First-principles data

[r²SCAN] ScAuAl in P-62m: intraband plasma frequency = 3.88 eV, root mean square (RMS) electron velocity on the Fermi surface = 5.34 ×10⁵ m/s, interconnect figure of merit ρλ = 17.9 ×10⁻¹⁶ Ω m², ħω_p,min = 2.51 eV, maximum plasma frequency = 5.71 eV, best-axis ρλ = 8.29 ×10⁻¹⁶ Ω m²